DFT results

Compound & Space group & Case & Method & Remark & Result \\
\hline
ZnSnBi$_2$ & I$\bar{4}$2d, no. 122 & Pb dopant on a Sn site, 1 of 8 replaced & N12 & - & density of states within about 0.4 eV of the Fermi level 0.177 states/eV per atom \\
MnAuCu$_6$ & P$\bar{6}$m2, no. 187 & neutral Mn-on-Cu antisite (site 1 of 2), 24-atom supercell & HSE06 & not the ground state & density of states within about 0.4 eV of the Fermi level 0.260 states/eV per atom; spin polarisation near the Fermi level -1.46 %; net spin moment of the cell 18.5 μB; largest spin moment on one atom 4.415 μB \\
Sc3NbO & Pm-3m & neutral Nb-on-Sc antisite, 40-atom cell & HSE06 & - & density of states within about 0.4 eV of the Fermi level 0.777 states/eV per atom \\
B11 TiAg & P4/nmm & V substituting for Ti, 1 in 16 & r2SCAN & - & density of states within about 0.4 eV of the Fermi level 0.603 states/eV per atom \\
MnPd$_6$Ni & P4/mmm, no. 123 & - & PBEsol & - & density of states within about 0.4 eV of the Fermi level 1.330 states/eV per atom; spin polarisation near the Fermi level -18.18 %; largest spin moment on one atom 3.900 μB \\
Ta$_2$WMoN$_4$ & P3m1, no. 156 & O dopant on a N site (next to 6 Ta), 1 of 16 replaced & PBEsol & - & density of states within about 0.4 eV of the Fermi level 0.305 states/eV per atom \\
CuIn & C2/m, no. 12 & Hg dopant on an In site (next to 6 Cu and 6 In), 1 of 15 replaced & LDA & - & density of states within about 0.4 eV of the Fermi level 0.239 states/eV per atom \\
MgLaCd & Cmcm, no. 63 & - & SCAN & - & density of states within about 0.4 eV of the Fermi level 0.650 states/eV per atom \\
Sr2MgIn7 & P-4m2 & - & MS-PBEl & - & density of states within about 0.4 eV of the Fermi level 0.295 states/eV per atom \\
La$_3$Rh$_2$ & R$\bar{3}$, no. 148 & neutral missing Rh atom, 30-atom supercell & r2SCAN+SOC & - & density of states within about 0.4 eV of the Fermi level 0.824 states/eV per atom \\
CaZrFe$_4$Si$_4$ & P4/mmm, no. 123 & Ge dopant on a Si site (5-fold site), 1 of 16 replaced & PBEsol & doubtful: the cells may be in different spin or electronic states, so their differences needn't come from the stated change & density of states within about 0.4 eV of the Fermi level 0.908 states/eV per atom; spin polarisation near the Fermi level -2.84 %; net spin moment of the cell 0.897 μB; largest spin moment on one atom 0.693 μB \\
Fe4CoAl5 & P4/mmm & Mn substituting for Co, 1 in 4 & PBEsol & - & density of states within about 0.4 eV of the Fermi level 1.003 states/eV per atom; spin polarisation near the Fermi level -53.98 %; net spin moment of the cell 12.72 μB; largest spin moment on one atom 2.166 μB \\
Y$_4$AsP$_2$ & P2$_1$/m, no. 11 & Lu dopant on an Y site (next to 4 P), 1 of 16 replaced & rev-vdW-DF2 & - & density of states within about 0.4 eV of the Fermi level 0.586 states/eV per atom \\
Sc$_4$PdNi$_3$ & R$\bar{3}$m, no. 166 & Ag dopant on a Pd site, 1 of 4 replaced & HSE06 & - & density of states within about 0.4 eV of the Fermi level 0.523 states/eV per atom \\
Nb$_3$B$_2$ & P4/mbm, no. 127 & Ga dopant on a Nb site (12-fold site), 1 of 18 replaced & BEEF-vdW & - & density of states within about 0.4 eV of the Fermi level 0.348 states/eV per atom \\
TaPt$_4$Zn$_3$ & P4/mmm, no. 123 & - & PBEsol & - & density of states within about 0.4 eV of the Fermi level 0.345 states/eV per atom; shear modulus (Hill average) 84.72 GPa; Young's modulus (Hill average) 224.4 GPa; elastic constant C11 362.5 GPa; elastic constant C12 122.3 GPa; elastic constant C13 171.7 GPa \\
HfTi$_4$NbN$_6$ & Pm, no. 6 & - & rev-vdW-DF2 & - & density of states within about 0.4 eV of the Fermi level 0.410 states/eV per atom \\
Ni$_2$AgAl$_3$ & P3m1, no. 156 & Cu dopant on a Ni site (6-fold site), 1 of 8 replaced & SCAN & - & density of states within about 0.4 eV of the Fermi level 0.466 states/eV per atom \\
ScMn$_6$Sn$_6$ & P6/mmm, no. 191 & Ge dopant on a Sn site (site 3 of 3), 1 of 18 replaced & PBEsol & doubtful: the average over energy may be far from the value at the Fermi level itself, and can even change the other way & density of states within about 0.4 eV of the Fermi level 0.588 states/eV per atom; spin polarisation near the Fermi level -5.96 % \\
TiCuAl$_6$ & P4/mmm, no. 123 & - & r2SCAN & - & density of states within about 0.4 eV of the Fermi level 0.484 states/eV per atom \\
BaPdRhGe$_2$ & I$\bar{4}$m2, no. 119 & neutral H interstitial defect, 25-atom supercell & r2SCAN+SOC & - & density of states within about 0.4 eV of the Fermi level 0.542 states/eV per atom \\
Mg6ZnGa & Fmmm & - & r2SCAN+SOC & - & density of states within about 0.4 eV of the Fermi level 0.360 states/eV per atom \\
L12 Pt3In & Pm-3m & As substituting for In, 1 in 8 & r2SCAN+SOC & - & density of states within about 0.4 eV of the Fermi level 0.582 states/eV per atom \\
PdRh$_2$Se$_4$ & I4$_1$/amd, no. 141 & - & SCAN & - & density of states within about 0.4 eV of the Fermi level 0.498 states/eV per atom \\
CoPd$_4$Ni$_4$ & I4/mmm, no. 139 & - & LDA (VWN) & - & density of states within about 0.4 eV of the Fermi level 1.455 states/eV per atom; spin polarisation near the Fermi level -63.29 %; largest spin moment on one atom 2.012 μB \\
Nb$_4$Se$_3$S$_3$ & Pm, no. 6 & - & HISS+SOC & - & density of states within about 0.4 eV of the Fermi level 0.294 states/eV per atom \\
Cr$_2$Rh & Fd$\bar{3}$m, no. 227 & - & optB88-vdW & - & density of states within about 0.4 eV of the Fermi level 0.896 states/eV per atom \\
Pt$_5$Se$_6$Te$_4$ & P$\bar{3}$m1, no. 164 & - & LDA & - & density of states within about 0.4 eV of the Fermi level 0.362 states/eV per atom \\
tau-MnAl & - & As dopant on an Al site, 1 of 16 replaced & HSE06 & - & density of states within about 0.4 eV of the Fermi level 0.404 states/eV per atom; spin polarisation near the Fermi level -46.19 %; largest spin moment on one atom 3.640 μB \\
Y$_4$Se$_3$S & Pm$\bar{3}$m, no. 221 & neutral missing S atom, 32-atom supercell & MS1 & - & density of states within about 0.4 eV of the Fermi level 0.486 states/eV per atom \\
AgCuAl6 & Fm-3m & Pt substituting for Cu, 1 in 4 & LDA & doubtful & density of states within about 0.4 eV of the Fermi level 0.378 states/eV per atom \\
TaNb$_3$Co$_4$P$_4$ & Pm, no. 6 & - & PBEsol & - & density of states within about 0.4 eV of the Fermi level 0.699 states/eV per atom; energy of mixing from TaCoP and NbCoP in the Pnma structure -1.365 meV/atom \\